| Compound | Case | Theory | Remark | Vacuum level with the adsorbate relative to that of the adsorbate-free surface [eV] |
|---|---|---|---|---|
| ZnO(10$\bar{1}$0) (wurtzite), fluorinated, 11.9 F per square nanometre | reacted TaCl5 (split into Cl4Ta (on F, O and Zn) and Cl (on Zn)), surface coverage 0.75 nm⁻² | r²SCAN on r²SCAN+rVV10 geometries | the surface is metastable, as it has a lower form; other products may be lower | -0.38 |